Crystal; Theory; Remark; Result
orthorhombic PdSi(011)/orthorhombic PtSi(011) interface; r2SCAN+rVV10; -; "work of separation per unit area 2.94 J m⁻²; closest atomic contact across the interface 2.44 angstrom; contact potential difference Φ(PdSi) − Φ(PtSi) -0.152 eV"
Pnma FeB(001) on I-42d ZnGeAs2(100); r2SCAN+rVV10; this method failed a lab check: work of separation; work of separation per unit area 1.94 J m⁻²
P-3m1 ZrS2(0001) on P42/mnm SnO2(100); r2SCAN+rVV10; -; "work of separation per unit area 0.290 J m⁻²; closest atomic contact across the interface 3.05 angstrom; interfacial dipole -0.385 eV"
tetragonal CaO2(001)/rhombohedral NaInSe2(11-20) interface; r2SCAN+rVV10; -; "work of separation per unit area 0.386 J m⁻²; closest atomic contact across the interface 2.34 angstrom; interfacial dipole -0.110 eV"